Computed values

| formula | space group | case | functional | remark | result | measured |
|---|---|---|---|---|---|---|
| CsPtF6 (cesium platinum fluoride) | R-3m | (11-20) face, film 8.0 angstroms in thickness | r2SCAN | - | surface energy 0.10 J m-2 | - |
| Co2CuAl2 | I4/mmm | - | PBEsol | - | a-axis lattice constant 2.822 angstrom; lattice parameter c 14.88 angstrom | - |
| Na3Bi | P-3c1 | - | SCAN+rVV10 | doubtful: it includes the strain energy of another functional's geometry | heat of formation -0.45 eV/atom | Na3Bi (P63/mmc): formation enthalpy = -190.5 kJ/mol |
| Ti-Bi compound TiBi4 | C2/c | (001) face, film 4.5 angstroms in thickness | HISS | - | calculated band gap E_g 0.00 eV | - |
| MgSc2SnO6 (magnesium scandium tin oxide) | R3 | silver on the magnesium site, substitution level 1/4 | PET-OMat-S (machine-learned potential) | - | substitution energy 6.20 eV | - |
| YTaN2 (yttrium tantalum nitride) | Pnma | - | PBEsol | - | incompressibility 237 GPa | - |
| CaIrNiP2 | I-4m2 | (100) surface, 7.9 Å film | r2SCAN+rVV10 | - | DOS near E_F (about ±0.2 eV) 0.403 states/eV per atom | - |
| Zr-Ni-Ga compound ZrNi4Ga | F-43m | neutral gallium on the zirconium site, relative to the pure elements, supercell of 24 atoms | OFR2 | doubtful: it includes the strain energy of another functional's geometry | defect formation enthalpy ΔH_f 1.80 eV | - |
| BaFeO6I | P312 | (11-20) face, film 7.9 angstroms in thickness | HSE06 | not the ground state | net spin moment 0.41 μB per atom | - |
| Ta2W3C5 (tantalum tungsten carbide) | Cm | vanadium on the tungsten site (site 2 of 2), substitution level 1/9 | r2SCAN | - | DOS near E_F (about ±0.4 eV) 0.537 states/eV per atom | - |
| LaNi2GeN | Cmcm | - | PET-OMat-S (machine-learned potential) | - | heat of formation -0.72 eV/atom | - |
| Ge4Si11C | Pm | neutral Si vacancy (site 3 of 11), 32-atom cell, from the pure elements | PBEsol | - | defect formation enthalpy ΔH_f 2.58 eV | - |